First-principles data

Co3Cu3Ni (No. 44), (010) surface, 3.5 Å thick
functional: DFT-r2SCAN
magnetization M: 0.9 μB per atom